1. tetragonal Al1 Nb4 Ru3 (space group P4/mmm, no. 123): PET-OMAD-S (machine-learned potential) volume 15.8 Å³/atom
2. tetragonal B2 Fe1 Ru1 Sr1 (space group I-4m2, no. 119): HISS volume 15.9 Å³/atom